Computed values

- polar orthorhombic (Pca21) ZrO2 with Al on 3.12% of the cation sites and V on 3.12% of the cation sites, stress-free, one quasi-random Zr30AlVO64 cell, uniform polarization reversal through the tetragonal structure: DFT-PBEsol (remark: the same calculation in r2SCAN+rVV10 missed its lab check; real films switch at far lower fields) intrinsic coercive field from max. dE/dP along the path, forward switching 7.7 MV/cm, backward intrinsic coercive field (maximum-slope estimate from the switching path) 6.7 MV/cm
- monoclinic zirconia in P2_1/c, complex formed by a hydrogen interstitial and a lanthanum-on-zirconium substitution (H_i–La_Zr), charge -1, spin 1/2, about C1 symmetry, nucleus: O with 3 Zr at 2.13 to 2.21 Å and 1 La at 2.43 Å, 2.2 Å from the atom with the most spin: DFT-HSE06 (remark: this charge is never the stable one) a_iso(¹⁷O) -1.50 MHz, electron–nuclear dipolar coupling constant T for ¹⁷O (A∥ = A_iso + 2T) -3.74 MHz, CQ(¹⁷O) 0.98 MHz, nuclear quadrupole coupling asymmetry η 0.53, N↑ − N↓ in the atom's Voronoi cell 0.049 electrons, site-projected net spin of p character (PAW sphere) 0.009 electrons